First-principles data

ordered Ge₀.₁Si₀.₉ (Cm), ε = +2% along [010], all other strain components zero
functional: DFT-PBEsol
⟨d_NN⟩: 2.365 Å
distance from germanium to the closest atom in its first coordination shell: 2.406 Å
distance from germanium to the furthest atom in its first coordination sphere: 2.410 Å

W₃MoS₂Se₆ (P3m1), +1.6% (0001) biaxial strain, out-of-plane dimension fixed
functional: PBE+D3(BJ)
⟨d_NN⟩: 2.504 Å
distance from molybdenum to the closest atom in its first coordination shell: 2.427 Å
distance from molybdenum to the furthest atom in its first coordination sphere: 2.540 Å

BeZn₃Te₄ (P3m1), [11̄00]–[0001] shear strain: +5.4%
functional: DFT-PBEsol
⟨d_NN⟩: 2.547 Å
distance from beryllium to the closest atom in its first coordination shell: 2.445 Å
distance from beryllium to the furthest atom in its first coordination sphere: 2.540 Å

Sc₃BSn (Pm3̄m), using the Sc₃BPb cell parameters
functional: DFT-PBEsol
⟨d_NN⟩: 2.504 Å
avg. NN distance at the Sn site (12 neighbors): 3.270 Å

hcp Al (P63/mmc), +4.5% shear strain between [1-100] and [11-20]
functional: DFT-PBEsol
⟨d_NN⟩: 2.785 Å
distance from aluminum to the closest atom in its first coordination shell: 2.785 Å
distance from aluminum to the furthest atom in its first coordination sphere: 2.896 Å

GeSi4C5 (Imm2), on the lattice of SnSi4C5
functional: DFT-PBE
⟨d_NN⟩: 1.942 Å
avg. NN distance at the Ge site (4 neighbors): 2.024 Å

PdZnPb8 (C222), +2.4% biaxial strain in the (010) plane, other dimensions held
functional: DFT-PBEsol
⟨d_NN⟩: 2.915 Å
distance from lead to the closest atom in its first coordination shell: 2.891 Å
distance from lead to the furthest atom in its first coordination sphere: 3.042 Å

TiSnS4, sheet
functional: DFT-PBEsol
⟨d_NN⟩: 2.457 Å
geometric thickness (center to center of the outermost atoms): 2.900 Å
a: 3.493 Å
lattice parameter b: 6.209 Å
avg. NN distance at the Ti site (6 neighbors): 2.441 Å

HfSnS₂Se₂ (P2/m), +3% (100) biaxial strain, out-of-plane dimension fixed
functional: PBE+D3(BJ)
⟨d_NN⟩: 2.625 Å
distance from tin to the closest atom in its first coordination shell: 2.628 Å
distance from tin to the furthest atom in its first coordination sphere: 2.768 Å

YLuTa₂O₈ (P2), +3% (001) biaxial strain, out-of-plane dimension fixed
functional: DFT-PBEsol
⟨d_NN⟩: 1.989 Å
distance from oxygen to the closest atom in its first coordination shell: 1.892 Å
distance from oxygen to the furthest atom in its first coordination sphere: 2.023 Å

Sr2RuNbO6 (P4/mmm), +2% uniaxial strain along [001], other dimensions held
functional: DFT-PBEsol
⟨d_NN⟩: 2.142 Å
distance from ruthenium to the closest atom in its first coordination shell: 2.004 Å
distance from ruthenium to the furthest atom in its first coordination sphere: 2.025 Å

ordered Sc₀.₅In₀.₅N (C2/m), [100]–[010] shear strain: +1.12%
functional: DFT-PBEsol
⟨d_NN⟩: 2.250 Å
distance from scandium to the closest atom in its first coordination shell: 2.216 Å
distance from scandium to the furthest atom in its first coordination sphere: 2.300 Å